Mo2WNbSe8 (#44)
functional: HLE17
density of states within about 0.4 eV of the Fermi level: 0.306 states/eV per atom